Computed values

According to r²SCAN+rVV10, one He atom in p-OSG (SiCOH) with 2 CH3 per 3 Si (cell composition Si$_{27}$C$_{18}$O$_{45}$H$_{54}$) (at one cell's bottleneck, centred 2.95 Å from the nearest atom of the undisturbed glass, closest contact He to H 2.98 Å) (remark: not checked against measurements; the glass is a bond-switching model; the top is approximate, as no saddle converged) has a barrier to permeation (highest point of the easiest path through the glass, relative to the free gas) of -0.01 eV, a barrier to diffusion (highest point of the easiest path through the glass, relative to the lowest site) of 0.02 eV and a zero-point correction to the barrier to permeation of 0.01 eV.

At the r²SCAN on r²SCAN+rVV10 geometries level, one Ne atom in amorphous Si4O5N2 (at one cell's bottleneck, in a ring of 6 Si, 3 N and 3 O atoms, centred 2.05 Å from the nearest atom of the undisturbed glass, closest contact Ne to O 2.38 Å) (remark: not checked against measurements; a learned potential made the glass; the top is approximate, as no saddle converged) shows a barrier to permeation (highest point of the easiest path through the glass, relative to the free gas) of 0.61 eV and a barrier to diffusion (highest point of the easiest path through the glass, relative to the lowest site) of 0.68 eV.

According to r²SCAN+rVV10, one Ar atom in amorphous SiO$_2$ network (at one cell's bottleneck, in a ring of 7 Si and 7 O atoms, centred 2.2 Å from the nearest atom of the undisturbed glass, closest contact Ar to O 2.57 Å) (remark: not checked against measurements; a learned potential made the glass) has a barrier to permeation (highest point of the easiest path through the glass, relative to the free gas) of 1.15 eV, a barrier to diffusion (highest point of the easiest path through the glass, relative to the lowest site) of 1.37 eV and a zero-point correction to the barrier to permeation of 0.03 eV.